formula & space group & case & functional & result \\
\hline
Os3Pd4 intermetallic & C2/m & - & r2SCAN & DOS within ~0.4 eV of E_F 0.953 states/eV per atom \\
rock-salt YSe & Fm-3m & neutral Y interstitial, 32-atom cell & LDA & DOS within ~0.4 eV of E_F 0.502 states/eV per atom \\
Au8Ag3Ga2 intermetallic & Cmmm & Ga_Au^0 center (9-fold site), 26-atom supercell & PBEsol & DOS within ~0.4 eV of E_F 0.328 states/eV per atom \\
hafnium cobalt phosphide Hf6CoP2 & P31m & Mo_Hf center (14-fold site), 1 out of 18 & PBEsol & DOS within ~0.4 eV of E_F 0.689 states/eV per atom \\
Ta2W4CN5 & P3m1 & Ti substituting for W (site 1 of 4), 25% Ti & vdW-DF2 & DOS within ~0.4 eV of E_F 0.378 states/eV per atom \\
Nb3Rh intermetallic & Pm-3n & Ti_Nb center, 1 out of 24 & r2SCAN+SOC & DOS within ~0.4 eV of E_F 0.785 states/eV per atom \\
scandium silicide Sc3Si5 & P1 & v_Sc^0 center (8-fold site), 32-atom supercell & LDA & DOS within ~0.4 eV of E_F 0.372 states/eV per atom \\
A15 V3Pd & Pm-3n & In substituting for V, 1 in 24 & optB88-vdW & DOS within ~0.4 eV of E_F 1.271 states/eV per atom \\
IrCuAl2 intermetallic & Cmme & Si_Al center (12-fold site), 1 out of 24 & HISS & DOS within ~0.4 eV of E_F 0.101 states/eV per atom \\
SrMg2AuGa intermetallic & I4mm & Ca_Mg center, 1 out of 10 & PBEsol & DOS within ~0.4 eV of E_F 0.587 states/eV per atom \\
Sc2AsTe & C2/m & - & WC & DOS within ~0.4 eV of E_F 0.482 states/eV per atom \\
NbRh2Al intermetallic & P4/mmm & v_Al^0 center, 32-atom supercell & LDA & DOS within ~0.4 eV of E_F 0.654 states/eV per atom \\
HfCrPt6 intermetallic & P4/mmm & - & LDA & DOS within ~0.4 eV of E_F 0.868 states/eV per atom; spin polarization near E_F 56.00 %; highest spin magnetic moment among all atomic sites 2.772 μB \\
MnCoSb & Fm-3m & Bi substituting for Sb (site 1 of 2), 1 in 8 & r2SCAN & DOS within ~0.4 eV of E_F 0.422 states/eV per atom; spin polarization near E_F 20.43 %; cell spin magnetic moment 35.86 μB; highest spin magnetic moment among all atomic sites 4.136 μB \\
MgTiPtPd intermetallic & F-43m & - & HSE03 & DOS within ~0.4 eV of E_F 0.606 states/eV per atom \\
magnesium lanthanum platinum germanide MgLaPtGe2 & I-4m2 & v_Ge^0 center, 25-atom supercell & HSEsol & DOS within ~0.4 eV of E_F 0.314 states/eV per atom \\